DFT results

gas-phase ion-pair formation e⁻ + CuCl(py) → Cu(py)⁺ + Cl⁻ + e⁻, py: pyridine | PBE0-D3(BJ)//ωB97X-D3(BJ) (remark: not checked against measurements) | thermochemical threshold energy at 0 K 6.91 eV
the gas-phase ion-pair formation e⁻ + Al2Cl6 → AlCl3⁺ + AlCl3⁻ + e⁻ | PBE0-D3(BJ)//ωB97X-D3(BJ) (remark: not checked against measurements) | thermochemical threshold energy at 0 K 11.15 eV
gas-phase formation of the bare Zn⁺ ion via e⁻ + Zn(NiPr2) → Zn⁺ + NiPr2 + 2e⁻ | PBE0-D3(BJ)//ωB97X-D3(BJ) (remark: not checked against measurements) | thermochemical threshold energy at 0 K 9.77 eV
the gas-phase dissociative ionization e⁻ + TaFCl4 → TaFCl3⁺ + Cl + 2 e⁻ | ωB97M-V//ωB97X-D3(BJ) (remark: not checked against measurements) | thermochemical threshold energy at 0 K 11.08 eV
gas-phase dissociative electron attachment e⁻ + Ga(allyl)Me2 → Ga(allyl)Me⁻ + CH3 | CCSD(T)//ωB97X-D3(BJ) (remark: not checked against measurements) | thermochemical threshold energy at 0 K 1.87 eV
the gas-phase ion-pair formation e⁻ + GeBr2I2 → GeBr2I⁺ + I⁻ + e⁻ | ωB97M-V//ωB97X-D3(BJ) (remark: not checked against measurements) | thermochemical threshold energy at 0 K 7.29 eV
dissociative electron attachment to gas-phase Mo(C2H4)(CO)3 producing Mo(C2H4)(CO)2⁻ and CO | ωB97M-V//ωB97X-D3(BJ) (remark: not checked against measurements) | thermochemical threshold energy at 0 K 0.78 eV
Cl-loss channel forming TiHCl⁻ in DEA to gaseous TiHCl2 | ωB97M-V//ωB97X-D3(BJ) (remark: not checked against measurements; a ground state's spin is unsure) | thermochemical threshold energy at 0 K 3.67 eV
gas-phase dissociative ionization e⁻ + AlCl(OEt) → AlCl + OEt⁺ (rearranged) + 2 e⁻ | B2GP-PLYP-D3(BJ)//ωB97X-D3(BJ) (remark: not checked against measurements) | thermochemical threshold energy at 0 K 9.16 eV
gas-phase ion-pair formation e⁻ + InMe(NH2)2 → InMe(NH2)⁺ + NH2⁻ + e⁻ | r2SCAN-D4//ωB97X-D3(BJ) (remark: not checked against measurements) | thermochemical threshold energy at 0 K 8.67 eV
gas-phase dissociative electron attachment e⁻ + SiMe2Ph → SiMePh⁻ + CH3 | r2SCAN-D4//ωB97X-D3(BJ) (remark: not checked against measurements) | thermochemical threshold energy at 0 K 1.63 eV
the gas-phase dissociative ionization e⁻ + InCl2(PH3) → InCl2 + PH3⁺ + 2 e⁻ | CCSD(T)//ωB97X-D3(BJ) (remark: not checked against measurements) | thermochemical threshold energy at 0 K 10.24 eV